1. K5AgO2S (space group P4/mmm, tetragonal), on the lattice of K5AuO2S: HSE06 hybrid DFT lowest optical phonon frequency at Γ (imaginary shown as negative) 51.81 cm^-1
2. In4GaAsSb4 (space group R3m, rhombohedral): r2SCAN meta-GGA lowest optical phonon frequency at Γ (imaginary shown as negative) 27.33 cm^-1
3. Ba2MgN6C6O6 (space group R-3, rhombohedral): RS-DDH calculated energy gap 6.94 eV
4. LaInSe3 (space group Pnma, orthorhombic): PET-OMat-S+D3(BJ) (machine-learned potential) volume per atom 26.1 Å³ per atom
5. H2InCl5 (space group P1, triclinic), on the lattice of H2GaCl5: r2SCAN+D3(BJ) (remark: without LO-TO splitting) highest Γ-point phonon frequency 2765 cm^-1
6. In2AgZn (space group Pm, monoclinic): DFT-LDA calculated energy gap 0.00 eV
7. Lu4SnC2P (space group P-6m2, hexagonal): PET-OMat-S (machine-learned potential) incompressibility 86 GPa
8. Ag2Cu2TiS4 (space group I-42m, tetragonal): MACE-MPA-0 (machine-learned potential) lowest optical phonon frequency at Γ (imaginary shown as negative) 47.10 cm^-1
9. KInS3 (space group Cmc21, orthorhombic): DFT-LDA volume per atom 23.2 Å³ per atom
10. Mn5Fe3 (space group R32): r2SCAN meta-GGA (remark: doubtful) magnetic moment per atom 1.36 μB/atom
11. Au3NbS3Te (space group R3m): DFT (PBEsol) volume per atom 25.8 Å³ per atom
12. stannite-type Cu2CdSiTe4, +1% biaxial strain in the (110) plane: DFT (PBEsol) (remark: without LO-TO splitting) highest Γ-point phonon frequency 344 cm^-1
13. Y4InAl (space group P-6m2): HSE12 elastic stiffness c33 107.8 GPa, elastic stiffness c44 42.48 GPa, ν (Hill average) 0.308, polycrystalline longitudinal sound velocity 4.317 km/s, aggregate shear-wave velocity VS 2.275 km/s, Debye temperature from elastic constants 250.5 K
14. Sc2GeS (space group R-3m, rhombohedral): DFT (PBEsol) Debye temperature from elastic constants 389.5 K
15. Ga2AlIn2N5 (space group R3m, rhombohedral): DFT (PBEsol) (remark: without LO-TO splitting) highest Γ-point phonon frequency 775 cm^-1
16. Cu4SnGeS6 (space group Cm, monoclinic), +3% biaxial strain in the (100) plane, other dimensions held: r2SCAN meta-GGA (remark: without LO-TO splitting) highest Γ-point phonon frequency 344 cm^-1